First-principles data

GGA-PBE predicts that AlIn2Mn2 (No. 64) has an energy of formation of 0.03 eV/atom.